{"formula": "CoGe", "sg": "R-3m", "case": "under biaxial strain of +1% in the (11-20) plane, other dimensions fixed", "xc": "PBEsol", "near-Fermi-level density of states (DOS, window half-width ≈ 0.2 eV) [states/eV per atom]": 0.838, "mean magnitude of the group velocity on the Fermi surface [10⁵ m/s]": 3.447, "DOS spin polarization near E_F [%]": -20.84, "max. atomic spin moment m_s [μ_B]": 0.297, "E_strain [meV per atom]": 3.069, "direction-averaged in-plane stress σ_ip (positive for tension) [GPa]": 4.147}
{"formula": "CePdSn", "sg": "F-43m", "xc": "r2SCAN+rVV10", "remark": "doubtful: the gap is so narrow that the bands may be inverted", "directionally averaged hole effective mass (harmonic mean) [m₀]": 0.944}
{"formula": "WMo3Te8", "sg": "Imm2", "case": "-0.75% uniaxial strain parallel to [100]", "xc": "rev-vdW-DF2", "cell volume per atom [Å³/atom]": 25.3}
{"formula": "TaNb3P4", "sg": "C2", "xc": "PET-OMAD-S (machine-learned potential)", "lowest zone-centre optic mode frequency (negative when imaginary) [cm-1]": 124.0}
{"formula": "PbGeC2", "sg": "P-4m2", "case": "-1% uniaxial strain parallel to [110]", "xc": "PBEsol", "unit-cell parameter a [Å]": 3.438, "cell length c [Å]": 4.987, "calculated density [g/cm³]": 8.562, "mean nearest-neighbor separation [Å]": 2.072, "shortest bond length from Pb to its first coordination sphere [Å]": 2.243, "first-shell Pb bond distance (max.) [Å]": 2.243}
{"formula": "ZrTiC2", "sg": "Pmmn", "xc": "PBE", "near-Fermi-level density of states (DOS, window half-width ≈ 0.2 eV) [states/eV per atom]": 0.151}
{"formula": "Pb4Bi2PN", "sg": "Amm2", "xc": "r2SCAN+SOC", "remark": "doubtful: it includes the strain energy of another functional's geometry", "formation energy from the elements [eV atom⁻¹]": 0.32}
{"formula": "YAl4N5", "sg": "I4/m", "xc": "PBE", "remark": "without LO-TO splitting", "highest-frequency Γ mode without LO–TO splitting [cm-1]": 733}